Crystal  Space group  System  Method  Energy above the competing-phase mixture (RPBE) [meV atom⁻¹]
C3 Hf2 Ta2  C2/m  compare: mixture  RPBE against the same mixture relaxed again  21
Ge2 Pt1 Tm1  Immm  compare: mixture  RPBE against the same mixture relaxed again  37
Fe7 In1 N2  Fm-3m  compare: mixture  RPBE against the same mixture relaxed again  55
Co3 Fe2 Ge1  P-3m1  compare: mixture  RPBE against the same mixture relaxed again  -2
Sc2O  I41/amd  compare: mixture  RPBE against the same mixture relaxed again  33
Cu2 O2 Sr1  I4_1/amd  compare: mixture  RPBE against the same mixture relaxed again  -12
phoenicochroite (Pb2CrO5)  -  compare: mixture  RPBE against the same mixture relaxed again  -416
Cu2 La1 Mg1  P6_3/mmc  compare: mixture  RPBE against the same mixture relaxed again  11
C1 Nb3 Si1  Cmcm  compare: mixture  RPBE against the same mixture relaxed again  -7
CoHf2N2  I4/mmm  compare: mixture  RPBE against the same mixture relaxed again  -21
Ca1 In4 Ni1  Cmcm  compare: mixture  RPBE against the same mixture relaxed again  -7
Fe1 N2 Zr4  Cmcm  compare: mixture  RPBE against the same mixture relaxed again  19